First-principles data

We ran DFT-PBEsol on In2Al3PAs4 (#44) (biaxially strained by +1% in the (001) plane) and found that its lattice constant a is 4.136 Å, its lattice constant b is 4.147 Å, its lattice constant c is 28.63 Å, its density is 4.337 g/cm³, its mean distance to the nearest neighbour is 2.484 Å and its shortest distance from Al to its first shell of neighbours is 2.415 Å.
When BaSrLaTaO6 (#8) is calculated with DFT-HSE06, the lattice constant a is 10.35 Å, the lattice constant b is 6.037 Å, the lattice constant c is 6.077 Å, the density is 6.818 g/cm³, the mean distance to the nearest neighbour is 2.154 Å and the β of the conventional cell is 124.7 °.
We ran DFT-r2SCAN on HfTaGe (hafnium tantalum germanide) (#129) and found that its lattice constant a is 3.828 Å, its lattice constant c is 7.446 Å, its density is 13.15 g/cm³, its mean distance to the nearest neighbour is 2.742 Å, its shortest distance from Ge to its first shell of neighbours is 2.753 Å and its longest distance from Ge to its first shell of neighbours is 2.802 Å.
When Rb2GeClBr5 (I4mm) (+0.8% biaxial strain in the (001) plane) is calculated with DFT-HSE06, the lattice constant a is 7.586 Å, the lattice constant c is 10.49 Å, the density is 3.733 g/cm³, the mean distance to the nearest neighbour is 2.724 Å, the shortest distance from Ge to its first shell of neighbours is 2.294 Å and the longest distance from Ge to its first shell of neighbours is 2.487 Å.
When chalcopyrite silver gallium telluride is calculated with DFT-HSE06, the lattice constant a is 6.374 Å, the lattice constant c is 12.15 Å, the density is 5.824 g/cm³, the mean distance to the nearest neighbour is 2.681 Å, the shortest distance from Te to its first shell of neighbours is 2.642 Å and the longest distance from Te to its first shell of neighbours is 2.797 Å. Experimentally, AgGaTe2 (I-42d) has a = 6.301, c = 11.96 Å (chalcopyrite, 298 K) and a density of 6.05 g/cm³ (chalcopyrite, X-ray).
When V2Pt3S4Se6 (#156) (biaxially strained by -0.75% in the (0001) plane) is calculated with r²SCAN+D3(BJ), the lattice constant a is 3.556 Å, the lattice constant c is 27.39 Å, the density is 7.136 g/cm³, the mean distance to the nearest neighbour is 2.450 Å, the shortest distance from Pt to its first shell of neighbours is 2.398 Å and the longest distance from Pt to its first shell of neighbours is 2.487 Å.
When K2LiBi intermetallic (#63) is calculated with DFT-PBEsol, the lattice constant a is 10.60 Å, the lattice constant b is 8.696 Å, the lattice constant c is 6.312 Å, the density is 3.357 g/cm³ and the mean distance to the nearest neighbour is 3.178 Å.
When ScPt2Ga7 intermetallic (#139) (biaxially strained by +2.4% in the (110) plane) is calculated with DFT-r2SCAN, the lattice constant a is 4.205 Å, the lattice constant c is 20.01 Å, the density is 8.677 g/cm³, the mean distance to the nearest neighbour is 2.621 Å, the shortest distance from Pt to its first shell of neighbours is 2.525 Å and the longest distance from Pt to its first shell of neighbours is 2.629 Å.